At the HSE06 on r2SCAN geometries level, an O atom (bonded to 3 In and 1 Zn; 3.97 Å from the defect) at interstitial H (charge -1; as a hydroxyl; nearest metals Zn at 2.6 Å, Zn at 2.6 Å, In at 2.6 Å, In at 2.6 Å and Ga at 2.7 Å) in amorphous In-Ga-Zn oxide (In:Ga:Zn = 5:1:3) (remark: such values missed their lab check; a learned potential made the glass; metals trap two of the electrons, and in HSE06 such forms are almost never as stable as charge +1; includes a lasting rearrangement of the glass) shows a ¹⁷O quadrupolar coupling constant C_Q of 2.62 MHz.
At the r2SCAN with a full core hole level, an O atom (neighbours Zn at 1.92 Å (which has 4 O), In at 2.04 Å (5 O), In at 2.06 Å (6 O)) in amorphous indium gallium zinc oxide with an atomic ratio of In:Ga:Zn = 2:1:3 (defect-free, quenched sample 1, 1 eV broadening, energy scale calibrated to ZnO's measured peak) (remark: not checked against measurements; a learned potential made the glass) shows an O K-edge XAS peak cross-section (1st of 3 peaks) of 0.66 Mb, an O K-edge XAS intensity at the top of peak 2 of 3 (as a cross section) of 0.65 Mb and an O K-edge absorption cross section at the 3rd of 3 peaks of 0.95 Mb.
According to DFT-r2SCAN, an In atom (neighbours O at 2.08, 2.16, 2.21, 2.25 and 2.33 Å; nearest metal Zn at 2.99 Å; 2.83 Å from the defect) at interstitial H (charge +1; as a hydroxyl; nearest metals Ga at 2.5 Å, Zn at 2.5 Å, Zn at 2.6 Å, In at 2.8 Å and Ga at 3.0 Å) in amorphous indium gallium zinc oxide with an atomic ratio of In:Ga:Zn = 1:2:1 (remark: such values missed their lab check, which had only other elements; a learned potential made the glass) has a C_Q(¹¹⁵In) of -231 MHz and an electric field gradient asymmetry parameter of 0.19.
At the PBEsol on rescaled r2SCAN geometries level, I migration by the interstitial mechanism in IrSi (Pnma) (at rest I takes a site of Si and pushes that atom out) (remark: not checked against measurements; the lowest interstitial has a host atom off its site, which may take a high barrier to reach; the small cell strains the interstitial, raising its energy; the small cell strains the saddle, raising its energy; a lower path may have been missed; reaching this path from the most stable site may cost more) shows a migration energy E_m within the (100) plane excluding ZPE of 2.58 eV and a ZPE-corrected (100) in-plane migration barrier (ZPE from r2SCAN) of 2.56 eV.
According to r2SCAN+rVV10 with HSE06 band edges, the phosphorus interstitial (P_i) in Mg3CdTe4 (#215) (an ordered alloy) (remark: a lower state may be missing; the guest may have taken a host atom's site; spin-orbit coupling matters here, and is left out; a charge may not be stable; an unsure finite-size correction; the host's gap may be too narrow) has a trap level E_t − E_v (+3/+1) of 0.26 eV and a trap depth E_c − E_t (+3/+1) of 2.49 eV.
At the r2SCAN+rVV10 level, a single V adatom on bare Si(100), with buckled dimers (p(2×2)) (remark: this method missed its lab check on metal adatoms; the adatom is metastable, as it's lower once it enters or rearranges the surface; it lies within the top layers, so is no ordinary adatom; functionals disagree on its spin) shows an atomic adsorption energy with respect to the isolated atom (negative means binding) of -4.315 eV.
According to rev-vdW-DF2 with HSE06 band edges, Mo on In's site in InAl3P4 (P-43m) (an ordered alloy, with the pure elements as reservoirs) (remark: not checked against measurements) has a formation energy (E_F = E_g/2) of 2.23 eV and a favored charge state for the Fermi level at the gap center of 1 e.
According to optB88-vdW//rev-vdW-DF2, Si3H8* → SiH3SiH2SiH2* + H* on Ni/Si-terminated NiSi(111) with 8.6 preadsorbed CO per nm² (1.16 nm² cell) (remark: the same calculation in rev-vdW-DF2 missed its lab check on clean surfaces' barriers; the surface itself rearranges; the layer rearranges into a higher form than its reference, and a lower one may exist; the saddle is mainly another motion than the bond's breaking) has an activation barrier relative to the adsorbed reactant of 1.19 eV, a reverse reaction barrier with respect to separately adsorbed products of 1.61 eV and an E_a,app (from the gas-phase reactant) of 0.57 eV.
At the harmonic transition-state theory on RPBE//rev-vdW-DF2 level, loss of the cyclic CCHCHCHCH ligand from adsorbed Co(cyclo-CCHCHCHCH) to the Co(0001) surface, leaving Co* (remark: an adsorbate's ring lies on the surface, and has nearly left its metal; the saddle has no imaginary mode on a rigid slab) shows a log10 of the forward rate constant in s⁻¹ at 200 °C of 5.0, a log10 of the forward rate constant in s⁻¹ at 300 °C of 6.3 and a log10 of the forward rate constant in s⁻¹ at 400 °C of 7.3.
At the rev-vdW-DF2//r2SCAN+rVV10 level, the reaction Ga(CH3)3(g) → Ga(CH3)2* + CH3* (dissociative adsorption; Ga(CH3)2 goes to the Ge rest atom and CH3 to the Ge adatom) at an adatom and the nearest rest atom (bare Ge and bare Ge) on clean Ge(111)-2×2 with adatoms (1.66 nm² cell) (remark: r2SCAN+rVV10 missed its lab check on barriers) shows an activation energy from the adsorbed state of 0.39 eV, a transition state energy with respect to the isolated reactants of -0.29 eV, a reverse barrier of 0.80 eV and a max(E_j − E_i) over all states i and later states j of the reaction path of 0.39 eV.
According to rev-vdW-DF2//r2SCAN+rVV10, the etch step (*N)2(*NH)Si(SH) + HF(g) + H2O(g) → (*N)2(*NH)SiF + H2O(g) + H2S(g) (HF replacing SH, with H2O as the proton's relay) on β-Si3N4(0001) with 6.0 NH2 and 6.0 NH per nm² (1.50 nm² cell) (remark: not checked against measurements) has a ΔE_ads of the co-adsorbed reactant pair (negative if favorable) of -1.33 eV.
At the rev-vdW-DF2//r2SCAN+rVV10 level, the reaction O-H* + Ni(iPr-amd)2 → O-Ni(iPr-amd)* + HiPr-amd (first ligand exchange; iPr-amd = N,N'-diisopropylacetamidinato) on hydroxylated α-Al2O3(0001) with 15.3 bridging OH/nm² (1.37 nm² cell) (remark: r2SCAN+rVV10 missed its lab check on barriers; a higher saddle may lie on the way; a spin crossing wasn't calculated; crowded by its periodic images) shows an activation energy from the adsorbed state of 1.36 eV, a transition state energy with respect to the isolated reactants of -0.46 eV and an energy barrier of the reverse surface reaction, from adsorbed products of 0.57 eV.
According to ωB97X-D3(BJ), the Ti(CH3)(NH2)Cl2···NH3 precursor complex on the gas-phase protolysis pathway to Ti(CH3)(NH2)2Cl + HCl (singlet) has a hydrogen–chlorine distance for the bond that the reaction forms of 2.93 Å and a Mayer bond order (MBO) of the H–Cl bond created during the reaction of 0.00.
At the DFT-r2SCAN level, Si diffusion along the Σ9 (221)[1-10] STGB in fcc Ir (remark: this method missed its lab check) shows an energy of substitutional Si above the most favourable Si configuration there of 0.17 eV, a relative stability of the Si_Ir–V_Ir pair (energy above the most stable Si state there) of 1.28 eV and an energy of interstitial or interstitialcy Si above the most favourable Si configuration there of 0.00 eV.
At the r2SCAN+rVV10//rev-vdW-DF2 level, CH4 adsorbed on Al-terminated γ-TiAl(110) precovered with 10.2 CH3 per nm² (1.37 nm² cell) (remark: the same calculation in rev-vdW-DF2 missed its lab check on clean surfaces; the surface itself rearranges; the layer rearranges into a lower form than its reference; may include a further rebuilding of the surface; the slab's lower magnetic state isn't used) shows a binding energy to the surface (negative if bound) of -0.11 eV and an adsorption energy difference from the bare surface (positive if weaker) of 0.00 eV.
According to DFT-HSE06, Ga-substituted wurtzite ZnO (cation-site fraction 12.5%) with compensating cation vacancies (cation-site fraction 6.25%) (stress-free, one quasi-random Zn39Ga6O48 cell, single domain) (remark: the same calculation in r2SCAN+rVV10 missed its lab check) has a piezoelectric charge coefficient (d33) of 10.8 pm/V, a piezoelectric charge coefficient (d31) of -4.6 pm/V, a piezoelectric charge coefficient (d15) of -9.2 pm/V and a piezoelectric strain coefficient d33,f of a laterally clamped film, along c of 6.42 pm/V.